Computed values

the reaction Co(iPr-dad)2(g) + 2 SiH4(g) → CoSi2(s) + 6 C2H4(g) + 4 HCN(g) + 6 H2(g), iPr-dad: 1,4-diisopropyl-1,4-diazabutadiene; rev-vdW-DF2 (remark: this method missed its lab check, putting depositions too far uphill); ΔE_rxn (electronic) 9.15 eV; Gibbs free energy change at 200 °C for gaseous reactants and products each at 1 bar -1.47 eV; Gibbs free energy change at 300 °C for gaseous reactants and products each at 1 bar -3.39 eV; Gibbs free energy change at 400 °C for gaseous reactants and products each at 1 bar -5.32 eV
the reaction Ir(hfac)(CO)2(g) + BH3(g) → Ir(s) + BH2OC(CF3)(CHC(CF3)(O))(g) + 2 CO(g) + 1/2 H2(g), hfac: hexafluoroacetylacetonate; r²SCAN+rVV10//rev-vdW-DF2 (remark: this method missed its lab check, putting depositions too far uphill); ΔE_rxn (electronic) -0.40 eV; Gibbs free energy change at 200 °C for gaseous reactants and products each at 1 bar -1.44 eV; Gibbs free energy change at 300 °C for gaseous reactants and products each at 1 bar -1.65 eV; Gibbs free energy change at 400 °C for gaseous reactants and products each at 1 bar -1.85 eV
reaction Ni(iPr-dad)2(g) + 3/4 [AlH(CH3)2]2(g) → NiAl(s) + 1/2 Al(CH3)3(g) + 4 CH3CH(CH3)NCH2(g) + 1/2 CH3CCH(g), iPr-dad: 1,4-diisopropyl-1,4-diazabutadiene; rev-vdW-DF2 (remark: this method missed its lab check, putting depositions too far uphill); ΔE_rxn (electronic) 1.52 eV; Gibbs free energy change at 200 °C for gaseous reactants and products each at 1 bar -1.39 eV; Gibbs free energy change at 300 °C for gaseous reactants and products each at 1 bar -1.98 eV; Gibbs free energy change at 400 °C for gaseous reactants and products each at 1 bar -2.55 eV
reaction CoCp(CO)2(g) + 2 Al(C2H5)3(g) → CoAl(s) + AlCp(g) + 4 C2H4(g) + 2 C2H6(g) + 2 CO(g) + H2(g); rev-vdW-DF2 (remark: this method missed its lab check, putting depositions too far uphill); ΔE_rxn (electronic) 3.30 eV; Gibbs free energy change at 200 °C for gaseous reactants and products each at 1 bar -1.51 eV; Gibbs free energy change at 300 °C for gaseous reactants and products each at 1 bar -2.40 eV; Gibbs free energy change at 400 °C for gaseous reactants and products each at 1 bar -3.28 eV
reaction Ru(C6H6)(chd)(g) + 8 H2(g) → Ru(s) + C6H6(g) + 6 CH4(g), chd: 1,3-cyclohexadiene; r²SCAN+rVV10//rev-vdW-DF2 (remark: this method missed its lab check, putting depositions too far uphill); ΔE_rxn (electronic) -8.15 eV; Gibbs free energy change at 200 °C for gaseous reactants and products each at 1 bar -6.33 eV; Gibbs free energy change at 300 °C for gaseous reactants and products each at 1 bar -6.19 eV; Gibbs free energy change at 400 °C for gaseous reactants and products each at 1 bar -6.02 eV
reaction MoO2(acac)2(g) + 7 CH3OH(g) → Mo(s) + 13/2 CO2(g) + 21/2 CH4(g), acac: acetylacetonate; r²SCAN+rVV10//rev-vdW-DF2 (remark: this method missed its lab check, putting depositions too far uphill); ΔE_rxn (electronic) -5.62 eV; Gibbs free energy change at 200 °C for gaseous reactants and products each at 1 bar -11.63 eV; Gibbs free energy change at 300 °C for gaseous reactants and products each at 1 bar -12.72 eV; Gibbs free energy change at 400 °C for gaseous reactants and products each at 1 bar -13.80 eV
reaction 2/11 Co(s) + Zn(C2H5)2(g) → 1/11 Co2Zn11(s) + 3/2 C(s) + 5/2 CH4(g); optB88-vdW//rev-vdW-DF2 (remark: this method missed its lab check, putting depositions too far uphill); ΔE_rxn (electronic) -2.36 eV; Gibbs free energy change at 200 °C for gaseous reactants and products each at 1 bar -3.12 eV; Gibbs free energy change at 300 °C for gaseous reactants and products each at 1 bar -3.26 eV; Gibbs free energy change at 400 °C for gaseous reactants and products each at 1 bar -3.39 eV
reaction 5 Ti(C6H6)2(g) + 3 SiH3CH3(g) → Ti5Si3(s) + 10 C6H6(g) + 3/2 C2H4(g) + 6 H2(g); optB88-vdW//rev-vdW-DF2 (remark: this method missed its lab check, putting depositions too far uphill); ΔE_rxn (electronic) -3.33 eV; Gibbs free energy change at 200 °C for gaseous reactants and products each at 1 bar -9.22 eV; Gibbs free energy change at 300 °C for gaseous reactants and products each at 1 bar -10.37 eV; Gibbs free energy change at 400 °C for gaseous reactants and products each at 1 bar -11.52 eV
the reaction Pt(CH3)3Cp(g) + 8 HCOOH(g) → Pt(s) + 16 CO(g) + 15 H2(g); optB88-vdW//rev-vdW-DF2 (remark: this method missed its lab check, putting depositions too far uphill); ΔE_rxn (electronic) 17.56 eV; Gibbs free energy change at 200 °C for gaseous reactants and products each at 1 bar -0.30 eV; Gibbs free energy change at 300 °C for gaseous reactants and products each at 1 bar -3.25 eV; Gibbs free energy change at 400 °C for gaseous reactants and products each at 1 bar -6.22 eV
the reaction 2 Co(EtCp)2(g) + SiHCl3(g) → Co2Si(s) + 11/3 cyclo[C(CHCH3)CHCHCHCH](g) + 7/6 C2H4(g) + 3 HCl(g); r²SCAN+rVV10//rev-vdW-DF2 (remark: this method missed its lab check, putting depositions too far uphill); ΔE_rxn (electronic) 6.00 eV; Gibbs free energy change at 200 °C for gaseous reactants and products each at 1 bar 1.92 eV; Gibbs free energy change at 300 °C for gaseous reactants and products each at 1 bar 1.16 eV; Gibbs free energy change at 400 °C for gaseous reactants and products each at 1 bar 0.41 eV
the reaction Co(acac)2(g) + 3 HCHO(g) → Co(s) + 3 C2H2(g) + 7 CO(g) + 7 H2(g), acac: acetylacetonate; RPBE//rev-vdW-DF2 (remark: this method missed its lab check, putting depositions too far uphill); ΔE_rxn (electronic) 12.48 eV; Gibbs free energy change at 200 °C for gaseous reactants and products each at 1 bar 1.72 eV; Gibbs free energy change at 300 °C for gaseous reactants and products each at 1 bar -0.13 eV; Gibbs free energy change at 400 °C for gaseous reactants and products each at 1 bar -1.99 eV
reaction Rh(MeCp)(chd)(g) + 3 N2H4(g) → Rh(s) + C6H6(g) + 6 HCN(g) + 15/2 H2(g), chd: 1,3-cyclohexadiene; optB88-vdW//rev-vdW-DF2 (remark: this method missed its lab check, putting depositions too far uphill); ΔE_rxn (electronic) 6.11 eV; Gibbs free energy change at 200 °C for gaseous reactants and products each at 1 bar -2.94 eV; Gibbs free energy change at 300 °C for gaseous reactants and products each at 1 bar -4.41 eV; Gibbs free energy change at 400 °C for gaseous reactants and products each at 1 bar -5.89 eV
WCl5(g) + 5/6 B2H6(g) = W(s) + 5/3 BCl3(g) + 5/2 H2(g); RPBE//rev-vdW-DF2 (remark: this method missed its lab check, putting depositions too far uphill); ΔE_rxn (electronic) -1.41 eV; Gibbs free energy change at 200 °C for gaseous reactants and products each at 1 bar -2.94 eV; Gibbs free energy change at 300 °C for gaseous reactants and products each at 1 bar -3.19 eV; Gibbs free energy change at 400 °C for gaseous reactants and products each at 1 bar -3.45 eV
reaction Ta(N(CH3)2)5(g) + 6 NH3(g) → TaN(s) + 10 HCN(g) + 19 H2(g); r²SCAN+rVV10//rev-vdW-DF2 (remark: this method missed its lab check, putting depositions too far uphill); ΔE_rxn (electronic) 24.36 eV; Gibbs free energy change at 200 °C for gaseous reactants and products each at 1 bar 5.76 eV; Gibbs free energy change at 300 °C for gaseous reactants and products each at 1 bar 2.82 eV; Gibbs free energy change at 400 °C for gaseous reactants and products each at 1 bar -0.17 eV
reaction Ni(CH2CHCH2)Cp(g) + (CH3)2NNH2(g) → Ni(s) + 8/3 CH3CHCH2(g) + 2 HCN(g); RPBE//rev-vdW-DF2 (remark: this method missed its lab check, putting depositions too far uphill); ΔE_rxn (electronic) -0.04 eV; Gibbs free energy change at 200 °C for gaseous reactants and products each at 1 bar -2.57 eV; Gibbs free energy change at 300 °C for gaseous reactants and products each at 1 bar -3.05 eV; Gibbs free energy change at 400 °C for gaseous reactants and products each at 1 bar -3.52 eV
reaction 2 HfSi(s) + SiH2I2(g) → 3/2 HfSi2(s) + 1/2 HfI4(g) + H2(g); r²SCAN+rVV10//rev-vdW-DF2 (remark: this method missed its lab check, putting depositions too far uphill); ΔE_rxn (electronic) -0.55 eV; Gibbs free energy change at 200 °C for gaseous reactants and products each at 1 bar -0.79 eV; Gibbs free energy change at 300 °C for gaseous reactants and products each at 1 bar -0.83 eV; Gibbs free energy change at 400 °C for gaseous reactants and products each at 1 bar -0.88 eV
reaction Zr(CH3O)(MeCp)2(CH3)(g) + 2 [Al(N(CH3)2)3]2(g) → ZrAl3(s) + Al(MeCp)(g) + 7/6 cyclo[C(CH2)CHCHCHCH](g) + 12 CH3NCH2(g) + CO(g) + 9 H2(g); optB88-vdW//rev-vdW-DF2 (remark: this method missed its lab check, putting depositions too far uphill); ΔE_rxn (electronic) 28.03 eV; Gibbs free energy change at 200 °C for gaseous reactants and products each at 1 bar 9.65 eV; Gibbs free energy change at 300 °C for gaseous reactants and products each at 1 bar 6.46 eV; Gibbs free energy change at 400 °C for gaseous reactants and products each at 1 bar 3.25 eV
reaction 3 MoH2Cp2(g) + SiCl4(g) + 14 H2(g) → Mo3Si(s) + 15 C2H4(g) + 4 HCl(g); RPBE//rev-vdW-DF2 (remark: this method missed its lab check, putting depositions too far uphill); ΔE_rxn (electronic) -1.47 eV; Gibbs free energy change at 200 °C for gaseous reactants and products each at 1 bar -2.86 eV; Gibbs free energy change at 300 °C for gaseous reactants and products each at 1 bar -3.55 eV; Gibbs free energy change at 400 °C for gaseous reactants and products each at 1 bar -4.18 eV
reaction Ni(EtCp)2(g) + 2 SiH4(g) → NiSi2(s) + 2 cyclo[C(CHCH3)CHCHCHCH](g) + 5 H2(g); rev-vdW-DF2 (remark: this method missed its lab check, putting depositions too far uphill); ΔE_rxn (electronic) 0.00 eV; Gibbs free energy change at 200 °C for gaseous reactants and products each at 1 bar -2.73 eV; Gibbs free energy change at 300 °C for gaseous reactants and products each at 1 bar -3.22 eV; Gibbs free energy change at 400 °C for gaseous reactants and products each at 1 bar -3.71 eV
reaction Hf(CH3)2Cp2(g) + 1/2 Si2H6(g) → HfSi(s) + 2 CpH(g) + 1/2 C2H4(g) + 1/2 H2(g) + CH4(g); optB88-vdW//rev-vdW-DF2 (remark: this method missed its lab check, putting depositions too far uphill); ΔE_rxn (electronic) 0.63 eV; Gibbs free energy change at 200 °C for gaseous reactants and products each at 1 bar -0.90 eV; Gibbs free energy change at 300 °C for gaseous reactants and products each at 1 bar -1.23 eV; Gibbs free energy change at 400 °C for gaseous reactants and products each at 1 bar -1.54 eV
reaction 5 Ni2Al3(s) + Ni(iPr-dad)2(g) → 11 NiAl(s) + 4 AlN(s) + 8 C(s) + 8 CH4(g), iPr-dad: 1,4-diisopropyl-1,4-diazabutadiene; r²SCAN+rVV10//rev-vdW-DF2 (remark: this method missed its lab check, putting depositions too far uphill); ΔE_rxn (electronic) -17.01 eV; Gibbs free energy change at 200 °C for gaseous reactants and products each at 1 bar -22.01 eV; Gibbs free energy change at 300 °C for gaseous reactants and products each at 1 bar -22.91 eV; Gibbs free energy change at 400 °C for gaseous reactants and products each at 1 bar -23.77 eV
reaction Ti(CH3CH(CH3)O)4(g) + (CH3)2NNH2(g) → TiN(s) + 3 CH3C(CH3)O(g) + CH3CH2CH3(g) + HN(CH3)2(g) + 1/2 H2(g) + H2O(g); optB88-vdW//rev-vdW-DF2 (remark: this method missed its lab check, putting depositions too far uphill); ΔE_rxn (electronic) 1.38 eV; Gibbs free energy change at 200 °C for gaseous reactants and products each at 1 bar -2.50 eV; Gibbs free energy change at 300 °C for gaseous reactants and products each at 1 bar -3.22 eV; Gibbs free energy change at 400 °C for gaseous reactants and products each at 1 bar -3.92 eV
the reaction Mo(N(CH3)2)4(g) + 5 NH3(g) → MoN(s) + 8 HCN(g) + 31/2 H2(g); rev-vdW-DF2 (remark: this method missed its lab check, putting depositions too far uphill); ΔE_rxn (electronic) 16.18 eV; Gibbs free energy change at 200 °C for gaseous reactants and products each at 1 bar 1.53 eV; Gibbs free energy change at 300 °C for gaseous reactants and products each at 1 bar -0.77 eV; Gibbs free energy change at 400 °C for gaseous reactants and products each at 1 bar -3.10 eV
reaction Cu(dmap)2(g) + [AlCl3]2(g) + 3 H2(g) → CuAl2(s) + Hdmap(g) + CH3N(CH3)CH2C(CH3)O(g) + 6 HCl(g), Hdmap: 1-dimethylamino-2-propanol, dmap: 1-dimethylamino-2-propoxide; optB88-vdW//rev-vdW-DF2 (remark: this method missed its lab check, putting depositions too far uphill); ΔE_rxn (electronic) 6.89 eV; Gibbs free energy change at 200 °C for gaseous reactants and products each at 1 bar 4.30 eV; Gibbs free energy change at 300 °C for gaseous reactants and products each at 1 bar 3.78 eV; Gibbs free energy change at 400 °C for gaseous reactants and products each at 1 bar 3.26 eV